First-principles data

compound  space group  functional  result
Ru<sub>2</sub>LiO<sub>4</sub>  Pnma  r2SCAN  worst-axis ρ<sub>0λ</sub> 312 ×10⁻¹⁶ Ω m²
SnZr<sub>3</sub>C  Cmcm  r2SCAN  worst-axis ρ<sub>0λ</sub> 35.4 ×10⁻¹⁶ Ω m²
Bi<sub>2</sub>Nb  I4/mcm  r2SCAN+rVV10  worst-axis ρ<sub>0λ</sub> 24.6 ×10⁻¹⁶ Ω m²
Ru<sub>4</sub>TaTi<sub>5</sub>  P4/mmm  r2SCAN  worst-axis ρ<sub>0λ</sub> 28.4 ×10⁻¹⁶ Ω m²
CuLa<sub>5</sub>  P4/mmm  r2SCAN  worst-axis ρ<sub>0λ</sub> 38.4 ×10⁻¹⁶ Ω m²
Ru<sub>2</sub>Am<sub>5</sub>O<sub>12</sub>  C2/m  r2SCAN  worst-axis ρ<sub>0λ</sub> 131 ×10⁻¹⁶ Ω m²; degree of spin polarization of the current 100 %
dithorium trisulfide (Th<sub>2</sub>S<sub>3</sub>)  Pnma  r2SCAN  worst-axis ρ<sub>0λ</sub> 66.4 ×10⁻¹⁶ Ω m²; degree of spin polarization of the current -20 %
Li2CrS3  C2/c  r2SCAN  worst-axis ρ<sub>0λ</sub> 127 ×10⁻¹⁶ Ω m²; degree of spin polarization of the current 83 %
AlW<sub>2</sub>  P-3m1  r2SCAN  worst-axis ρ<sub>0λ</sub> 11.7 ×10⁻¹⁶ Ω m²
In<sub>3</sub>AuCa<sub>2</sub>  Pmm2  r2SCAN  worst-axis ρ<sub>0λ</sub> 34.3 ×10⁻¹⁶ Ω m²
Pd<sub>4</sub>Ba<sub>3</sub>Sb<sub>4</sub>  Pmmm  r2SCAN+rVV10  worst-axis ρ<sub>0λ</sub> 33.3 ×10⁻¹⁶ Ω m²
IrU<sub>2</sub>C<sub>2</sub>  I4/mmm  r2SCAN  worst-axis ρ<sub>0λ</sub> 32.6 ×10⁻¹⁶ Ω m²; degree of spin polarization of the current -32 %
CaNi2Cu  R-3m  r2SCAN  worst-axis ρ<sub>0λ</sub> 23.6 ×10⁻¹⁶ Ω m²
Al<sub>9</sub>Ir<sub>2</sub>  P2<sub>1</sub>/c  r2SCAN  worst-axis ρ<sub>0λ</sub> 41.7 ×10⁻¹⁶ Ω m²
SnPt<sub>2</sub>Sr<sub>5</sub>  I4/mcm  r2SCAN  worst-axis ρ<sub>0λ</sub> 47.0 ×10⁻¹⁶ Ω m²
Pu<sub>2</sub>PaNa<sub>3</sub>Te<sub>6</sub>  C2/m  r2SCAN+rVV10  worst-axis ρ<sub>0λ</sub> 903 ×10⁻¹⁶ Ω m²; degree of spin polarization of the current 100 %
Ag<sub>8</sub>Y  I4/mmm  r2SCAN  worst-axis ρ<sub>0λ</sub> 18.9 ×10⁻¹⁶ Ω m²
In<sub>2</sub>Ba<sub>5</sub>Sb  I4/mcm  r2SCAN  worst-axis ρ<sub>0λ</sub> 125 ×10⁻¹⁶ Ω m²; degree of spin polarization of the current 10 %
Mn<sub>5</sub>CoSe<sub>12</sub>  C2/m  r2SCAN+rVV10  worst-axis ρ<sub>0λ</sub> 90.5 ×10⁻¹⁶ Ω m²; degree of spin polarization of the current 36 %
Ga<sub>2</sub>InCa<sub>2</sub>  Cmmm  r2SCAN  worst-axis ρ<sub>0λ</sub> 16.3 ×10⁻¹⁶ Ω m²
TbPdZn  P-62m  r2SCAN  worst-axis ρ<sub>0λ</sub> 20.1 ×10⁻¹⁶ Ω m²
ZnAu<sub>6</sub>Pd  I4/mmm  r2SCAN  worst-axis ρ<sub>0λ</sub> 10.2 ×10⁻¹⁶ Ω m²
Sr5Ag2Zn  I4/mcm  r2SCAN  worst-axis ρ<sub>0λ</sub> 39.0 ×10⁻¹⁶ Ω m²; degree of spin polarization of the current -11 %
Rh<sub>4</sub>YB  P6/mmm  r2SCAN  worst-axis ρ<sub>0λ</sub> 13.6 ×10⁻¹⁶ Ω m²
Sn<sub>2</sub>Ca<sub>4</sub>N  I4<sub>1</sub>/amd  r2SCAN  worst-axis ρ<sub>0λ</sub> 45.1 ×10⁻¹⁶ Ω m²
Al<sub>4</sub>RhCoY<sub>2</sub>  Amm2  r2SCAN  worst-axis ρ<sub>0λ</sub> 19.2 ×10⁻¹⁶ Ω m²
Ga<sub>3</sub>Cu<sub>2</sub>Mg  Immm  r2SCAN  worst-axis ρ<sub>0λ</sub> 16.5 ×10⁻¹⁶ Ω m²
Sn<sub>2</sub>Pt<sub>7</sub>Ba<sub>3</sub>  R-3m  r2SCAN  worst-axis ρ<sub>0λ</sub> 42.1 ×10⁻¹⁶ Ω m²
Ti5Ag  Cmmm  r2SCAN  worst-axis ρ<sub>0λ</sub> 32.4 ×10⁻¹⁶ Ω m²
SnAlEu  P6<sub>3</sub>/mmc  r2SCAN  worst-axis ρ<sub>0λ</sub> 114 ×10⁻¹⁶ Ω m²; degree of spin polarization of the current 39 %
SnGa<sub>5</sub>  Immm  r2SCAN  worst-axis ρ<sub>0λ</sub> 8.07 ×10⁻¹⁶ Ω m²
Al<sub>7</sub>Ag<sub>5</sub>Ca  Imm2  r2SCAN  worst-axis ρ<sub>0λ</sub> 20.9 ×10⁻¹⁶ Ω m²